MnZn5O6 (space group Cm, monoclinic) was studied in GGA-PBE (remark: not the ground state), where its avg. NN distance at the Mn site (4 neighbors) equals 2.038 Å.

Within GGA-PBEsol, MgCdMn2O4 (space group Pm) is found to have an avg. NN distance at the Mn site (4 neighbors) of 2.034 Å.